Computed values

Formula & Case & Functional & Remark & Result \\
\hline
α-cristobalite SiO2(101) with 4.9 single silanols per nm² & reaction Zn-O-H* + SiCl4 → Zn-O-SiCl3* + HCl (next cycle's ligand exchange; following O-H* + ZnMe2 → O-ZnMe* + CH4 and then O-ZnMe* + H2O → O-Zn(OH)* + CH4; the grafted Zn is bonded to one O and one OH of the surface), 1.63 nm² cell & HSE06-D3(BJ)//r2SCAN+rVV10 & r2SCAN+rVV10 missed its lab check on barriers; a higher saddle may lie on the way; other bonds change too & activation barrier (from an intermediate) 1.28 eV; transition-state energy (relative to the separated reactants) -0.21 eV; reverse barrier (from an intermediate) 1.36 eV \\
gaseous Fe(CO)4(PMe3) & name: tetracarbonyl(trimethylphosphine)iron & binary-encounter-Bethe (BEB) theory on G0W0 levels//ωB97X-D3(BJ) & not checked against measurements & total electron-impact ionization cross section at 8 eV 0.104 Å²; total electron-impact ionization cross section at 10 eV 0.688 Å²; total electron-impact ionization cross section at 12 eV 1.46 Å²; total electron-impact ionization cross section at 15 eV 3.08 Å²; total electron-impact ionization cross section at 20 eV 8.70 Å²; total electron-impact ionization cross section at 30 eV 17.8 Å² \\
amorphous Ga-Zn oxide (Ga:Zn = 1:5) & O atom (of those within 4 Å) whose 1s level changes most at an O vacancy (charge +2) & r2SCAN with half a core hole & such values missed their lab check; a learned potential made the glass; some sites include a lasting rearrangement of the glass & onset of the O K-edge absorption (where the cross-section reaches 0.25 Mb, with 1 eV broadening, calibrated to ZnO's measured peak, mean over the 3 sites where it's bonded to 3 Zn) 531.31 eV; onset of the O K-edge absorption (where the cross-section reaches 0.25 Mb, with 1 eV broadening, calibrated to ZnO's measured peak, mean over the 7 sites where it's bonded to 4 Zn) 531.77 eV; centroid of the O K-edge absorption (over 528 to 548 eV, with 1 eV broadening, calibrated to ZnO's measured peak, mean over 29 sites) 538.90 eV; centroid of the O K-edge absorption (over 528 to 548 eV, with 1 eV broadening, calibrated to ZnO's measured peak, lowest of 29 sites) 538.53 eV; centroid of the O K-edge absorption (over 528 to 548 eV, with 1 eV broadening, calibrated to ZnO's measured peak, highest of 29 sites) 539.34 eV; scatter (1σ) of the centroid of the O K-edge absorption (over 29 sites) 0.20 eV \\
a-InGaZnO$_4$ obtained at a quenching rate of 270 K ps⁻¹ & Zn atom (bonded to 4 O; 3.86 Å from the defect) at two interstitial H from a split H2 (charge 0; as one H on metal and a hydroxyl; the metals nearest to either H are Zn at 1.7 Å, In at 2.1 Å, Zn at 2.5 Å, Zn at 2.5 Å and In at 2.7 Å) & LAK on r2SCAN geometries & such values missed their lab check; a learned potential made the glass & quadrupole coupling C_Q of ⁶⁷Zn -25.7 MHz \\
glassy SiO_x at x = 1.5 (Si$_{44}$O$_{66}$ structural model) & reaction Si-Si + HCl → Si-Cl + H-Si of one molecule with one Si-Si bond, bond length 2.42 Å (site chosen for a low product energy), attacked Si bonded to 2 O and 2 Si, leaving Si bonded to 2 O and 2 Si, angles to the bond 102°, 111° and 117° & PBE0-D3(BJ) on r2SCAN+rVV10 geometries & the glass is a bond-switching model & theoretical gap of the cell at Γ (before the molecule comes) 4.65 eV; theoretical gap of the cell at Γ (with the molecule beside it, before it reacts) 4.67 eV; theoretical gap of the cell at Γ (in the product) 4.88 eV \\
hydroxylated monoclinic-phase HfO$_2$($\bar{1}$11) slab with 2.3 on-top OH, 2.3 bridging OH and 2.3 H$_2$O per nm² & reaction O-H* + AlMe3 → O-AlMe2* + CH4 (first ligand exchange), 1.31 nm² slab cell & HSE06-D3(BJ)//r2SCAN+rVV10 & not checked against measurements; other bonds change too & adsorption energy before reaction (negative if bound) -1.69 eV \\
reaction Ru(hfac)2(CO)2* → Ru(CF3C(O)CC(CF3)O)(hfac)(CO)2* + H* on Ru(0001) precovered with 0.6 hfac per nm² & 1.59 nm² cell, hfac: hexafluoroacetylacetonate & rev-vdW-DF2 & this method missed its lab check on clean surfaces' barriers; any barrier to entering the layer is left out & energy of the transition state relative to the gas-phase reactant -2.39 eV \\
reaction Al(C2H5)2(hfac)* → Al(C2H5)2* + hfac* on Al/Cu-terminated θ-CuAl2(101) & hfac: hexafluoroacetylacetonate & harmonic transition-state theory on r2SCAN+rVV10//rev-vdW-DF2 & the same calculation in rev-vdW-DF2 missed its lab check on barriers; the surface itself rearranges; the path may rise further; only an estimate, as no saddle converged & log10 of the backward rate constant in s⁻¹ (300 °C, per site at unit coverages) 8.3 \\